First-principles data

Mg2LaS3 (space group P-3m1)
functional: DFT-HSE06
energy of formation: -1.74 eV/atom

rhombohedral InAl4P2Sb3 (space group R3m, #160)
functional: DFT-HSE06
calculated smallest direct gap: 0.258 eV